Simulation summary

Crystal, Case, Method, Remark, Result
zero-bias junction of w-Al₀.₆₇Sc₀.₃₃N(0001) with Ru-terminated RuAl(001) on both sides, "8 cation planes thick, ordered alloy with zigzag chains of the rarer cation, CsCl-type RuAl strained to fit the film, abrupt single-domain model, at the interface that the polarization points away from", r2SCAN+rVV10, not checked against measurements; the electrode is strained by up to 5.5%, "vertical distance between the outermost film cations and the electrode's surface plane 2.38 angstrom; buckling of the first electrode layer 0.22 angstrom; Bader charge summed over the near half of the electrode, per interface area 1.69 e/nm²; average net charge on the film's outermost nitrogen atoms from Bader analysis -1.91 e; Δz_max of the film's N beyond its outermost cations 0.70 angstrom"
polar Pca2_1 Hf₀.₅Zr₀.₅O₂(001) slab between the (110) faces of two tungsten electrodes shorted together, "8 cation planes thick, ordered alloy, bcc W strained to fit the film, abrupt single-domain model, polarization counted from cubic fluorite, with Y in place of all the outermost cations and 1/2 O removed for each outermost cation at its top interface, polarized toward the top interface, at the interface that the polarization points toward", r2SCAN+rVV10, not checked against measurements; the film reconstructed here, "vertical distance between the outermost film cations and the electrode's surface plane 2.79 angstrom; buckling of the first electrode layer 0.39 angstrom; Bader charge summed over the near half of the electrode, per interface area -1.43 e/nm²; average net charge on the film's outermost oxygen atoms from Bader analysis -1.31 e; Δz_max of the film's O beyond its outermost cations 1.37 angstrom"
shorted MIM capacitor with a wurtzite AlN(0001) dielectric and Ta(110) electrodes, "8 cation planes thick, bcc Ta strained to fit the film, abrupt single-domain model, at the interface that the polarization points toward", r2SCAN+rVV10, not checked against measurements, "vertical distance between the outermost film cations and the electrode's surface plane 2.52 angstrom; buckling of the first electrode layer 0.28 angstrom; Bader charge summed over the near half of the electrode, per interface area -0.74 e/nm²; average net charge on the film's outermost nitrogen atoms from Bader analysis -2.40 e; Δz_max of the film's N beyond its outermost cations -0.62 angstrom"
shorted MIM capacitor with a wurtzite GaN(0001) dielectric and Rh(111) electrodes, "8 cation planes thick, fcc Rh strained to fit the film, abrupt single-domain model, at the interface that the polarization points toward", r2SCAN+rVV10, not checked against measurements, "vertical distance between the outermost film cations and the electrode's surface plane 2.30 angstrom; buckling of the first electrode layer 0.10 angstrom; Bader charge summed over the near half of the electrode, per interface area -2.29 e/nm²; average net charge on the film's outermost nitrogen atoms from Bader analysis -1.56 e; Δz_max of the film's N beyond its outermost cations -0.69 angstrom"